crystal & theory & remark & result \\
\hline
melt-quenched amorphous Ge$_{50}$S$_{35}$Te$_{15}$ & r2SCAN & a learned potential made the glass & dielectric constant κ (static) 23.1 \\
melt-quenched amorphous Zn$_{0.68}$In$_{0.32}$O$_{1.16}$ & r2SCAN with HSE06's shift & a learned potential made the glass & n(633 nm) 2.167 \\
amorphous Ge39Se40Te21 & r2SCAN with HSE06's shift & a learned potential made the glass & n(1550 nm) 3.200 \\
amorphous Ta52Ga26Ti22 oxide & r2SCAN with HSE06's shift & a learned potential made the glass & calculated E$_{Tauc}$ 4.44 eV; n(633 nm) 2.092 \\
melt-quenched amorphous SiO$_2$-ZrO$_2$-B$_2$O$_3$ (molar ratio 64.5:26.2:9.3) & r2SCAN+rVV10 & a learned potential made the glass & density (d) 2.888 g/cm3; Young's modulus 61.7 GPa; cation coordination number (mean) 4.23; bond length (mean) 1.734 Å; ΔE$_{form}$ -3.04 eV/atom \\
melt-quenched amorphous Sb$_{10}$Te$_{90}$ & r2SCAN+rVV10 & a learned potential made the glass & Young's modulus 20.1 GPa; ΔE$_{form}$ 0.0925 eV/atom \\
melt-quenched amorphous Si$_{0.64}$Zr$_{0.17}$Ca$_{0.1}$Al$_{0.09}$O$_{1.17}$N$_{0.46}$ & r2SCAN with HSE06's shift & a learned potential made the glass & calculated E$_{Tauc}$ 4.42 eV; n(633 nm) 1.794 \\
amorphous Ge49Sb6Se27Te18 & r2SCAN with HSE06's shift & a learned potential made the glass & n(1550 nm) 4.225 \\
melt-quenched amorphous ZrO$_2$-HfO$_2$-SiO$_2$ (19 mol% HfO$_2$ and 8 mol% SiO$_2$, balance ZrO$_2$) & r2SCAN+rVV10 & a learned potential made the glass & density (d) 6.002 g/cm3; Young's modulus 135 GPa; cation coordination number (mean) 6.26; bond length (mean) 2.099 Å; ΔE$_{form}$ -3.62 eV/atom \\
melt-quenched amorphous Te$_{37}$Ge$_{29}$Se$_{28}$S$_6$ & r2SCAN with HSE06's shift & a learned potential made the glass & n(1550 nm) 3.365 \\
amorphous Fe67B33 & r2SCAN & a learned potential made the glass & density (d) 7.070 g/cm3; average number of nearest neighbors per atom 11.8; bond length (mean) 2.386 Å; ΔE$_{form}$ -0.0296 eV/atom \\
amorphous Sc36Hf34Zr30 oxide & r2SCAN with HSE06's shift & a learned potential made the glass & calculated E$_{Tauc}$ 5.27 eV; n(633 nm) 2.132 \\